First-principles data

1. BiNaFr2 in P63/mmc, #194: r²SCAN+rVV10 shifted to the HSE06 gap long-wavelength index of refraction 3.00, ε_inf 9.01, RI at 589 nm 2.55, long-wavelength birefringence 0.216, birefringence (λ = 589 nm) 0.431, direct absorption onset at α = 1 μm⁻¹ 0.58 eV